According to GGA-PBEsol, the band of the scissor of CH2 bonded to C and N (mixed with the antisymmetric deformation of CH3 bonded to C; antisymmetric deformation of CH3 bonded to N; 3 modes per cell) at the reacting site after the step O-H* + Hf(NEtMe)4 → O-Hf(NEtMe)3* + HNEtMe on Ge(100)-(2×1), with one OH and one H on each dimer, and every OH on the same side of the row (1.3 nm² cell) (remark: not checked against measurements; the product may have lower forms; rough, from few k-points) has an infrared intensity (per cell, summed over both in-plane directions) of 14 km/mol. According to LAK on r2SCAN geometries, an O atom (neighbours In at 2.10 Å (which has 5 O), In at 2.12 Å (5 O), In at 2.24 Å (6 O), In at 2.49 Å (5 O); 2.94 Å from the defect) at an O vacancy (charge +1; the missing O was bonded to 3 In; nearest metals In at 2.1 Å, In at 2.4 Å, In at 3.2 Å, In at 3.3 Å and Ga at 3.5 Å) in amorphous 3:2:1 indium-gallium-zinc oxide (remark: a learned potential made the glass; it may ionize in a larger cell; this form is never the stable one in HSE06) has a net s spin on the atom (in its PAW sphere) of 0.009 electrons and a net p spin on the atom (in its PAW sphere) of 0.025 electrons. At the HSE level, t-phase ZrO2 (space group P42/nmc) with 3.12 cation% Te (stress-free, Zr31TeO64 SQS supercell, one configuration) (remark: not checked against measurements) shows a shortest edge of the pseudocubic cell of 5.087 Å, a middle edge of the pseudocubic cell of 5.087 Å and a longest edge of the pseudocubic cell of 5.217 Å. According to r2SCAN-D4//ωB97X-D3(BJ), the gas-phase dissociative ionization e⁻ + Si(allyl)F3 → Si(allyl)F2 + F⁺ + 2 e⁻ (remark: not checked against measurements) has a thermochemical threshold energy at 0 K of 24.07 eV. According to r2SCAN ΔSCF, an In atom (with a share of the trapped electrons; neighbours O at 2.06, 2.15 and 2.63 Å; nearest metal In at 2.83 Å; 3.51 Å from the defect) at an O vacancy holding one H (charge -1; as H on metal; the missing O was bonded to 2 In, 1 Ga and 1 Zn; nearest metals Ga at 1.8 Å, Zn at 1.9 Å, In at 2.3 Å, In at 3.5 Å and In at 3.6 Å) in InGaZnO4 (amorphous, quench rate = 270 K/ps) (remark: not checked against measurements; a learned potential made the glass; metals trap two of the electrons, and in HSE06 such forms are almost never as stable as charge +1; includes a lasting rearrangement of the glass; without the cell's charged background, about 0.2 eV higher per unit of positive charge) has a core-level In 3d binding-energy shift (relative to its element's mean in the defect-free film) of 0.03 eV. At the rev-vdW-DF2 level, SiF2N(CH3)2 adsorbed on Si-terminated C49-TiSi2(021) (axes a < c < b) shows a net Bader charge on the adsorbate of -0.64 e, a work function change on adsorption (one adsorbate per 1.36 nm²) of -0.32 eV and a highest harmonic wavenumber of the adsorbate of 3032 cm-1. According to r2SCAN+rVV10, perovskite-type SrTiO3 with 1 Ti atom and 2 O atoms removed from a cell of 8 formula units (most favorable arrangement found, cell and ions relaxed, space group P1, referred to pseudo-cubic axes a ≤ b ≤ c) (remark: not checked against measurements; omits the quantum motion that keeps real SrTiO3 non-polar; includes local shifts around the defects) has a mean polar displacement of Ti along a of 0.042 Å, a mean polar displacement of Ti along b of 0.061 Å and a mean polar displacement of Ti along c of 0.032 Å. At the r2SCAN+rVV10 level, the etch step (*O)3Si(OH) + HF(g) + MeOH(g) → (*O)3SiF + CH3OH(g) + H2O(g) (HF replacing OH, with MeOH as the proton's relay) on amorphous SiO2 with 4.1 OH per nm² (at a site where one Si atom starts bonded to O at 1.59, O at 1.61, O at 1.64, O at 1.65 Å, 1.45 nm² cell) (remark: this method missed its lab check on barriers; one patch of a glass that a learned potential made; one site of one small amorphous model; the surface is metastable, as it has a lower form) shows an activation barrier (from the adsorbed state) of 0.88 eV, a transition-state energy (relative to the separated reactants) of -0.66 eV and a reverse barrier (from the adsorbed products) of 0.35 eV. At the rev-vdW-DF2 level, a vacancy of Sb in free-standing monolayer antimonene (buckled honeycomb) (remark: depends on the cell's size; not checked against measurements) shows a formation energy when neutral (from solid Sb) of 1.43 eV and a formation energy when neutral (with Sb from the monolayer itself) of 1.62 eV. According to r²SCAN, F_i in a-In-Ga-Zn-O (In:Ga:Zn = 2:1:1) (at a site where it rests at charge -1 as a fluoride ion, with F bonded to In at 2.15 Å, Zn at 2.19 Å, Ga at 2.28 Å, In at 2.61 Å, Fermi level at the conduction band minimum, against ½F2) (remark: a learned potential made the glass; not checked against measurements; one site in one model) has a formation energy (charge -1) of -3.11 eV. According to RPBE ΔSCF on r2SCAN+rVV10 geometries, a Cl atom (bonded to Mo, and to Ti of the surface; Cl-Mo 2.61 Å, Cl-surface Ti 2.39 Å) of intact adsorbed MoOCl4 on O/TiN(111) (1 ML in bulk-continuation N sites, 1/3 of the O present as OH) (adsorption density 1.08 nm⁻²) (remark: not checked against measurements; an idealized termination; a bond of the surface opens) has a core-level Cl 2p3/2 binding-energy shift (relative to Cl bonded to Mo in gaseous MoOCl4, after adding the adsorbate-free surface's work function) of -3.81 eV. According to transition-state theory on r2SCAN+rVV10, the reaction HfCp(NMe2)3 → C11H22HfN3* + H* (by C-H scission; HfCp(NMe2)3 = (cyclopentadienyl)tris(dimethylamido)hafnium) at a full inhibitor layer of butanethiol (bound by BuSH → C4H9S* + ½ H2; 5.7 per nm²) on bare Ru(0001) (1.57 nm² cell, gas at 10 Pa) (remark: not checked against measurements; a surface atom is drawn up, over an unknown barrier; from a constrained structure, not a true saddle; the final products' energy is unknown; the inhibitors move aside, over an unknown barrier; with estimated vibrations) has a log10 of the net rate per site in s⁻¹, ignoring competing reactions (150 °C) of -69.4, a log10 of the net rate per site in s⁻¹, ignoring competing reactions (250 °C) of -57.5 and a log10 of the net rate per site in s⁻¹, ignoring competing reactions (350 °C) of -49.3. According to r2SCAN+rVV10, the etch step *Ta + *OH + HF(g) → *Ta-F + H2O(g) (HF turning OH into H2O) on noncrystalline Ta2O5 surface with 4.7 OH per 100 Å² (at a site with one Ta that starts bonded to O at 1.88, O at 1.93, O at 1.98, O at 2.01, O at 2.02 and O at 2.14 Å, 1.27 nm² cell) (remark: not checked against measurements; a higher saddle may lie on the way; one patch of a glass that a learned potential made; the saddle covers only a later part of the step; the surface is metastable, as it has a lower form) has an activation barrier (from the adsorbed state) of 0.36 eV and a transition-state energy (relative to the separated reactants) of -0.56 eV. At the one-shot HSE06 on r2SCAN+rVV10 orbitals and geometries level, an unsupported 6-cation-layer slab model of the rutile (P42/mnm) TiO2 (101) surface ((2×1) surface cell, 2 × (O → NH) substitution per face per 50 Å²) (remark: not checked against measurements; sensitive to the arrangement of H; the k-mesh can miss a band edge) shows an ionisation energy (mean of both faces) of 6.98 eV. At the PBEsol (partly with r2SCAN force constants) + T-matrix and Boltzmann transport level, a Cr-on-Si substitution (Cr_Si) in zinc-blende carborundum (uncharged, 2 unpaired e⁻) (remark: the same calculation in r2SCAN missed its lab check; leaves out scattering by the defect's spin or reorientation; may not be converged in the phonon mesh; from a small supercell, whose images affect the defect strongly) shows a threshold defect concentration (lowering the lattice thermal conductivity at 300 K by 10%) of 6.4e+18 cm⁻³ and a threshold defect concentration (lowering the lattice thermal conductivity at 300 K by 50%) of 1.3e+20 cm⁻³. According to GGA-PBEsol, polar orthorhombic (Pca21) ZrO2 with Gd on 6.25% of the cation sites and compensating vacancies on 1.56% of the O sites ((001) film at -3% biaxial strain, one quasi-random Zr30Gd2O63 cell, uniform polarization reversal through the tetragonal structure) (remark: the same calculation in r2SCAN+rVV10 missed its lab check; real films switch at far lower fields) has an intrinsic coercive field from the path's steepest slope (forward) of 9.5 MV/cm and an intrinsic coercive field from the path's steepest slope (backward) of 6.7 MV/cm. According to scalar-relativistic PBE0, an isolated pair of neutral H and Rh atoms (lowest electronic state found, relative to the separate atoms) (remark: not checked against measurements) has an interaction energy (0.6 Å apart) of 56.70 eV, an interaction energy (0.7 Å apart) of 30.77 eV, an interaction energy (0.8 Å apart) of 16.50 eV, an interaction energy (0.9 Å apart) of 8.285 eV, an interaction energy (1 Å apart) of 3.415 eV and an interaction energy (1.1 Å apart) of 0.499 eV. At the r²SCAN level, an O atom (bonded to 2 In and 2 Zn; 2.70 Å from the defect) at an O vacancy holding one H (charge +1; as H on metal; the missing O was bonded to 3 In and 1 Zn; nearest metals Zn at 1.9 Å, In at 2.2 Å, In at 2.3 Å, In at 2.7 Å and Zn at 3.6 Å) in amorphous 1:1:2 indium-gallium-zinc oxide (remark: not checked against measurements; a learned potential made the glass; includes a lasting rearrangement of the glass; without the cell's charged background, about 0.2 eV higher per unit of positive charge; with the core hole its sign may differ) shows an initial-state O 1s binding-energy shift (relative to its element's mean in the defect-free film) of 0.77 eV and an initial-state O 1s binding-energy shift (relative to the same atom without the defect) of 0.37 eV. According to r²SCAN, Li on Al's site in zinc-blende AlAs (space group F-43m) (charge -2) has a displacement of Li from the lattice site of 0.01 Å. At the GGA-PBEsol level, polar o-ZrO2 co-doped on the cation sublattice with La (6.25%) and Nb (6.25%) (mechanically free, single Zr28La2Nb2O64 SQS, monodomain, long axis as 1, polarization as 3, sign of P taken from the fluorite reference) (remark: not checked against measurements) shows an elastic constant C44 of 76 GPa, an elastic constant C55 of 75 GPa and an elastic constant C66 of 109 GPa. According to PBEsol ΔSCF on r2SCAN+rVV10 geometries, a surface Si atom (bonded to 4 Si; 3.2 Å below the surface's top heavy atom; one of 8 alike) of Si(100)-(2×1) with the dangling bond of every dimer atom saturated by one Cl has a core-level Si 2p3/2 binding energy (from the vacuum level, calibrated to one measured line) of 104.94 eV and a core-level Si 2p3/2 binding-energy shift (relative to the substrate's own line) of -0.07 eV. According to HSE06 (relaxed in HSE06), the F_O defect in a-Ga-Zn-O (Ga/Zn = 5/1) (O site, d(Ga–O) = 1.83, 1.86, 1.93 Å in the defect-free cell, EF = E_CBM, chemical potentials from ½F2 and ½O2) (remark: a learned potential made the glass; not checked against measurements; one site in one model; the ion has left its site, so it's more like an interstitial near a neutral vacancy) has a formation energy (charge -1) of 0.95 eV. At the r2SCAN+rVV10 level, monoclinic (P21/c) Hf0.5Zr0.5O2 with Y on 9.38% of the cation sites and P on 9.38% of the cation sites (stress-free, one quasi-random Hf13Zr13Y3P3O64 cell) (remark: a more distorted form of the stress-free monoclinic phase is lower) shows a mean static permittivity (at fixed strain) of 18.6, a lowest principal static permittivity (at fixed strain) of 16.5, a middle principal static permittivity (at fixed strain) of 17.7 and a highest principal static permittivity (at fixed strain) of 21.6. At the HSE level, a Be-on-B substitution (Be_B) in c-boron nitride (lowest-energy configuration for each charge state) (remark: not checked against measurements) shows a change in formation energy at a hydrostatic volume change of -1.5% (charge -1, Fermi level at the valence band top) of 102 meV, a change in formation energy at a hydrostatic volume change of +1.5% (charge -1, Fermi level at the valence band top) of -103 meV, a change in formation energy at -2% biaxial strain in the (001) plane (charge -1, Fermi level at the valence band top) of 95 meV, a change in formation energy at +2% biaxial strain in the (001) plane (charge -1, Fermi level at the valence band top) of -407 meV, a change in formation energy at -1% strain under uniaxial stress along [110] (charge -1, Fermi level at the valence band top) of -1 meV and a change in formation energy at +1% strain under uniaxial stress along [110] (charge -1, Fermi level at the valence band top) of -102 meV. According to r2SCAN+rVV10//rev-vdW-DF2, atomic I adsorbed on Ni-terminated δ-Ni2Si(100) (axes b < a < c) (remark: the same calculation in rev-vdW-DF2 missed its lab check on binding energies) has a harmonic free energy of adsorption at 10 Pa (200 °C) of -2.23 eV, a harmonic free energy of adsorption at 10 Pa (300 °C) of -2.02 eV and a harmonic free energy of adsorption at 10 Pa (400 °C) of -1.82 eV. At the PBE0-D3(BJ)//ωB97X-D3(BJ) level, gaseous CF3OO (name: trifluoromethylperoxyl radical) (remark: this method's mean absolute error is over its lab check's limit) shows an adiabatic electron affinity of 2.21 eV. At the B2GP-PLYP-D3(BJ)//ωB97X-D3(BJ) level, H-atom loss on electron ionization of gaseous AsH2I (products: AsHI⁺ + H + 2 e⁻) (remark: not checked against measurements) shows a thermochemical threshold energy at 0 K of 11.26 eV. At the CCSD(T)//PBE0-D3(BJ) level, the gas-phase reaction AlCl3(AsH3) → AlCl3 + AsH3 shows a bond dissociation enthalpy at 298 K of 58.1 kJ/mol. At the r2SCAN + dilute-defect thermodynamics level, Al vacancy in Al5Mo (space group R-3c) (the 18e Al site) (remark: not checked against measurements) shows an effective formation energy at low temperature (stoichiometric crystal) of 0.95 eV. According to ωB97X-D3(BJ), the gas-phase reaction Mo(MeCp)(CO)(NO) + B(OH)(OSiH3)2 → MoH(OB(OSiH3)2)(MeCp)(CO)(NO) (second reactant: a molecular model of boron's hydroxyl; surface modeled: silica) has a H-O distance (broken bond, in the product) of 3.53 Å, a H-O Mayer bond order (broken bond, in the product) of 0.00, a Mo-H distance (new bond in the product) of 1.69 Å, a Mo-H Mayer bond order (new bond in the product) of 0.77, a Mo-O distance (new bond in the product) of 2.05 Å and a Mo-O Mayer bond order (new bond in the product) of 0.60. According to GGA-PBEsol, pseudomorphic Pd/Ag(110) (remark: the same calculation in r2SCAN+rVV10 missed its lab check on wetting) has an energy per atom to add monolayer 1 from the unstrained bulk metal (negative if it wets) of 0.33 eV, an energy per atom to add monolayer 2 from the unstrained bulk metal of 0.15 eV, an energy per atom to add monolayer 3 from the unstrained bulk metal of 0.08 eV, a change in surface energy from the first monolayer, against the bulk metal of 0.46 J/m², a binding energy per atom of the first monolayer against free atoms (positive if bound) of 4.11 eV and an energy per atom to bury the first monolayer under the substrate's top layer of -0.38 eV. According to rev-vdW-DF2, conversion of the ring species cyclo[CH2CH2CH2CH2CH2CH2CH2CH]* to cyclo[CH2CH2CH2CH2CH2CH2CHCH]* with release of H* onto Rh(111) (remark: this method missed its lab check) has an activation barrier from the adsorbed reactant of 0.32 eV.